| compound | system | functional | remark | bond dissociation energy at 0 K [eV] |
|---|---|---|---|---|
| gas-phase dissociation InMe3(PMe3) → InMe2(PMe3) + CH3 | - | ωB97M-V//ωB97X-D3(BJ) | not checked against measurements | 2.83 |
| dissociation of TeH(NCO) into Te(NCO) and H in the gas phase | - | PBE0-D3(BJ)//ωB97X-D3(BJ) | not checked against measurements | 2.50 |
| the gas-phase dissociation SnHF → SnF + H | - | r2SCAN-D4//ωB97X-D3(BJ) | not checked against measurements | 2.49 |
| Se(SH) → Se + SH (gas phase) | - | r2SCAN-D4//ωB97X-D3(BJ) | not checked against measurements | 2.86 |
| gas-phase dissociation SnCl2(SMe2) → SnCl2 + Me2S | - | PBE0-D3(BJ)//ωB97X-D3(BJ) | not checked against measurements | 0.92 |
| the gas-phase dissociation GeCl3(OMe) → GeCl2(OMe) + Cl | - | PBE0-D3(BJ)//ωB97X-D3(BJ) | not checked against measurements | 3.81 |
| gas-phase dissociation GaEt3 → GaEt2 + C2H5 | - | PBE0-D3(BJ)//ωB97X-D3(BJ) | not checked against measurements | 2.85 |
| gas-phase dissociation AlCl2(SMe) → AlCl2 + SMe | - | PBE0-D3(BJ)//ωB97X-D3(BJ) | not checked against measurements | 3.65 |
| gas-phase dissociation Mo(NtBu)Cl → Mo(NtBu) + Cl | - | PBE0-D3(BJ)//ωB97X-D3(BJ) | not checked against measurements; a ground state's spin is unsure | 5.27 |
| the gas-phase dissociation GaHBr → GaBr + H | - | ωB97M-V//ωB97X-D3(BJ) | not checked against measurements | 0.95 |
| the gas-phase dissociation Sn(CH2Ph)Cl3 → Sn(CH2Ph)Cl2 + Cl | - | r2SCAN-D4//ωB97X-D3(BJ) | not checked against measurements | 3.52 |
| gas-phase dissociation H2 → H + H | parent molecule: hydrogen | ωB97M-V//ωB97X-D3(BJ) | not checked against measurements | 4.41 |
| dissociation of SbFBr2 into SbFBr and Br in the gas phase | - | PBE0-D3(BJ)//ωB97X-D3(BJ) | not checked against measurements | 2.91 |
| dissociation of ClNO2 into ClNO and O in the gas phase | - | B2GP-PLYP-D3(BJ)//ωB97X-D3(BJ) | not checked against measurements | 2.96 |
| P(SiH3)2 + SiH3 dissociation channel of the isolated P(SiH3)3 molecule | - | CCSD(T)//ωB97X-D3(BJ) | not checked against measurements | 3.13 |
| gas-phase dissociation GaMe2(PH3) → GaMe2 + PH3 | - | B2GP-PLYP-D3(BJ)//ωB97X-D3(BJ) | not checked against measurements | 0.31 |